crystal, space group, system, theory, remark, result
Cu2Al2Se2TeS, P1, -, DFT-PBEsol, -, effective mass of electrons 0.15 m0
NaGaCl4, P212121, "K substituting for Na, 1 in 4", DFT-r2SCAN, doubtful: it includes the strain energy of another functional's geometry, substitution energy E_sub -0.54 eV
cubic dizirconium carbide(001), -, thickness t = 4.7 Å, r2SCAN+SOC, -, conduction band minimum below the vacuum level 3.45 eV
HfNbO4, P-421m, "P_O defect (next to 2 Hf and 1 Nb), 1/16 substitution", AM05, -, "near-Fermi-level density of states (DOS, window half-width ≈ 0.4 eV) 0.390 states/eV per atom"
BaSnS3(001), Pnma, thickness t = 21.8 Å, DFT-HSE06, -, average distance from each atom to its closest neighbor 2.637 Å; slab thickness between the outermost nuclei 20.63 Å; minimum distance between any two atoms 2.407 Å
SrPtCuAl5, Imm2, -, r2SCAN+D3(BJ)-ATM+SOC, -, calculated energy gap 0.00 eV
MgIrCuAl, F-43m, "Ru_Ir defect, 1/8 substitution", DFT (LDA), doubtful, "near-Fermi-level density of states (DOS, window half-width ≈ 0.4 eV) 0.366 states/eV per atom"
HfZrPtS6, P3m1, "V_S× defect (site 3 of 6), 36-atom supercell, referenced to the pure elements", r2SCAN+D3(BJ), -, E_f 4.12 eV
K2LiNiF6, Fm-3m, "Rb substituting for K, 1 in 6", DFT-PBEsol, -, substitution energy E_sub 0.18 eV
Sr2CdTeO6, C2/m, "Li_i× defect, 30-atom supercell, referenced to the pure elements", DFT-HSE06, doubtful: it includes the strain energy of another functional's geometry, E_f 0.97 eV
Li3Ba2NbN4, C2/c, "V_Ba× defect, 60 atoms/cell", AM05, -, total spin moment per cell 2.001 μB; largest single-site spin moment (m_max) 0.208 μB
La7Ir2Te2, Imm2, "V_La× defect (site 1 of 4), 33-atom supercell, referenced to the pure elements", mBEEF, doubtful: it includes the strain energy of another functional's geometry, E_f 1.34 eV